First-principles data

amorphous InGaZnO₄, O vacancy (charge +1; the missing O was bonded to 2 In, 1 Ga and 1 Zn; nearest metals In at 2.1 Å, In at 2.2 Å, Ga at 2.4 Å, Zn at 2.5 Å and In at 3.2 Å) by HSE06 (remark: not checked against measurements; a learned potential made the glass) -> energy of charge state q minus the mean energy of states q−1 and q+1 (q is never stable when positive) 0.47 eV